Calculated properties

1. tetragonal V$_2$TiN$_3$ (space group I4/mmm): WC density of states within about 0.2 eV of the Fermi energy 0.709 states/eV per atom
2. orthorhombic Ag$_3$Co (space group Pmm2), uniaxial strain ∥ [100]: -1.5%: PBEsol magnetic moment per atom 0.4 μB per atom
3. TaWSe3Te (space group P3m1): rev-vdW-DF2 atomic volume 23 Å³/atom
4. tetragonal Pt$_2$ThSi$_2$ (space group I4/mmm), at the lattice parameters of ThNi$_2$Si$_2$: PBEsol (remark: without LO-TO splitting) highest Γ-point phonon frequency 580 1/cm